At the WC level, Fe2SiGe (space group P4/mmm, no. 123) (remark: doubtful: it includes the strain energy of another functional's geometry) shows an energy of mixing from FeSi and FeGe in the Pm-3m structure of 38.52 meV/atom.